MACE-MPA-0 (machine-learned potential) predicts that Ga6InP7 (space group Imm2) (+1.6% (001) biaxial strain) has a volume of 22 Å³/atom.
DFT-PBEsol gives Ir7W (space group Fm-3m) a volume of 14 Å³/atom.
DFT-PBEsol predicts that GaP2 (space group Pa-3) (constrained to the SiP2 lattice) (remark: doubtful) has a density of states within about 0.4 eV of the Fermi level of 0.423 states/eV per atom.
DFT-PBEsol predicts that Zn4CdSe3Te2 (space group Imm2) has a bulk modulus of 56 GPa.